DFT results

rhombohedral Al2S3 (aluminium sulfide) (R-3c), neutral interstitial S (S_i), supercell of 30 atoms, under sulfur-rich conditions by revPBE (remark: doubtful: it includes the strain energy of another functional's geometry) -> defect formation enthalpy ΔHf 3.58 eV
rhombohedral SnGeSeTe (R3m), substitutional I on the Te site (I_Te), 1-in-7 replacement by GGA-PBEsol -> substitution energy 0.29 eV